DFT results

Calculations on HfTa$_3$P$_4$ (space group Pm$\bar{3}$m) with r2SCAN (remark: doubtful) yield a density of states within about 0.2 eV of the Fermi level of 0.684 states/eV per atom. Calculations on BaOsAsO$_6$ (space group P312) with BLYP (remark: not the ground state) yield a density of states within about 0.2 eV of the Fermi level of 0.522 states/eV per atom, a spin polarisation near the Fermi level of 76.10 % and a largest spin moment on one atom of 0.653 μB. With BLYP, we obtain for Ti$_2$Cu$_2$C (space group R$\bar{3}$m) a density of states within about 0.2 eV of the Fermi level of 0.613 states/eV per atom. Calculations on TaW$_3$Mo$_4$ (space group Pmmm) with r2SCAN yield a density of states within about 0.2 eV of the Fermi level of 0.487 states/eV per atom. With HSE06, we obtain for Cu$_3$Ni$_3$Sn$_2$ (space group Fmmm) (under biaxial strain of +1.5% in the (100) plane) a density of states within about 0.2 eV of the Fermi level of 0.370 states/eV per atom and a mean in-plane stress, positive in tension of 0.192 GPa. With PBEsol, we obtain for V5Ru (space group Cmmm) (+0.75% biaxial strain in the (100) plane) a density of states within about 0.2 eV of the Fermi level of 0.972 states/eV per atom, an energy relative to the unstrained cell of 1.341 meV/atom and a mean in-plane stress, positive in tension of 2.055 GPa. With HSE03, we obtain for RuCoNiAl$_3$ (space group P4mm) a density of states within about 0.2 eV of the Fermi level of 0.221 states/eV per atom, a shear modulus (Hill average) of 123.5 GPa, a Young's modulus (Hill average) of 305.2 GPa, an elastic constant C11 of 339.5 GPa, an elastic constant C12 of 121.2 GPa and an elastic constant C13 of 110.5 GPa. Calculations on Ta$_2$NbSb (space group Ama2) with HSE06 yield a density of states within about 0.2 eV of the Fermi level of 0.269 states/eV per atom. Calculations on RbTaF$_3$ (space group Pm$\bar{3}$m) (under biaxial strain of -1.5% in the (001) plane) with AM05 yield a density of states within about 0.2 eV of the Fermi level of 1.062 states/eV per atom. With OFR2, we obtain for Ca2YS3 (space group P-3m1) a density of states within about 0.2 eV of the Fermi level of 0.228 states/eV per atom. Calculations on TiPt$_5$ (space group Cmmm) with r2SCAN yield a density of states within about 0.2 eV of the Fermi level of 0.781 states/eV per atom. With r2SCAN, we obtain for AlGeTe2 (space group R-3m) (on the lattice of InGeTe2) a density of states within about 0.2 eV of the Fermi level of 0.379 states/eV per atom and a mean Fermi velocity of 7.519 10⁵ m/s. Calculations on MoAs$_2$ (space group C2/m) ([001] axis strained by +4.5%, remaining dimensions unchanged) with HSE06 yield a density of states within about 0.2 eV of the Fermi level of 0.120 states/eV per atom, an energy relative to the unstrained cell of 29.30 meV/atom and a uniaxial stress, positive in tension of 12.27 GPa. With vdW-DF3-opt1, we obtain for CdZn$_2$Ga (space group P4/mmm) a density of states within about 0.2 eV of the Fermi level of 0.266 states/eV per atom. Calculations on KPt$_2$P$_2$ (space group I4/mmm) with HISS yield a density of states within about 0.2 eV of the Fermi level of 0.284 states/eV per atom. Calculations on IrRh$_2$Zn (space group I4/mmm) with PBEsol yield a density of states within about 0.2 eV of the Fermi level of 0.729 states/eV per atom, a mean Fermi velocity of 3.632 10⁵ m/s, a shear modulus (Hill average) of 118.3 GPa, a Young's modulus (Hill average) of 309.4 GPa, an elastic constant C11 of 367.5 GPa and an elastic constant C12 of 214.5 GPa. With HSE06, we obtain for Zr$_2$C (space group P$\bar{3}$m1) (in the unit cell of Ta$_2$C) a density of states within about 0.2 eV of the Fermi level of 0.416 states/eV per atom and a mean Fermi velocity of 4.097 10⁵ m/s. Calculations on Re3Ga (space group Fm-3m) with HSE06 yield a density of states within about 0.2 eV of the Fermi level of 0.704 states/eV per atom, a shear modulus (Hill average) of 91.03 GPa, a Young's modulus (Hill average) of 250.1 GPa, an elastic constant C11 of 401.6 GPa, an elastic constant C12 of 294.6 GPa and an elastic constant C44 of 129.9 GPa. Calculations on Zr$_5$Cr (space group P4/mmm) with r²SCAN+rVV10 yield a density of states within about 0.2 eV of the Fermi level of 1.220 states/eV per atom, a spin polarisation near the Fermi level of -18.94 % and a largest spin moment on one atom of 2.811 μB. With optB88-vdW, we obtain for Ca$_2$Pd$_3$Si (space group R$\bar{3}$m) a density of states within about 0.2 eV of the Fermi level of 0.334 states/eV per atom. Calculations on MnAgZnIn (space group P4mm) (ε_[110] = -1.5%, uniaxial) with LDA yield a density of states within about 0.2 eV of the Fermi level of 0.508 states/eV per atom, a mean Fermi velocity of 4.611 10⁵ m/s and a largest spin moment on one atom of 3.545 μB. Calculations on Ni$_2$Cu$_2$Ge (space group P$\bar{3}$m1) with PBEsol yield a density of states within about 0.2 eV of the Fermi level of 0.553 states/eV per atom, a shear modulus (Hill average) of 43.32 GPa, a Young's modulus (Hill average) of 118.9 GPa, an elastic constant C11 of 230.9 GPa, an elastic constant C12 of 149.3 GPa and an elastic constant C13 of 90.97 GPa. With r2SCAN, we obtain for SnC$_5$Si$_2$ (space group Amm2) a density of states within about 0.2 eV of the Fermi level of 0.193 states/eV per atom. Calculations on TiWZn$_4$ (space group P4/mmm) with WC yield a density of states within about 0.2 eV of the Fermi level of 0.425 states/eV per atom.